Calculated properties

P on Si's site in 4H-SiC [P63mc] (4H polytype, quasi-cubic (k) Si site, charge +1, no free-carrier scattering, averaged over directions) was studied in r2SCAN + T-matrix and Boltzmann transport (remark: this method missed its lab check on dopants that give free carriers; the defect's scattering is probably a little low), where its lattice contribution to the thermal conductivity at room temperature with 1 × 10¹⁷ defects per cm³ equals 429 W/(m K), its lattice thermal conductivity (LTC) with 1 × 10^18 defects/cm^3 at room temperature equals 429 W/(m K), its lattice thermal conductivity κl (300 K, 1e19 defects/cm³) equals 427 W/(m K), its κ_latt(300 K) at a defect concentration of 1×10²⁰ cm⁻³ equals 413 W/(m K) and its lattice thermal conductivity (LTC) with 1 × 10^21 defects/cm^3 at room temperature equals 335 W/(m K).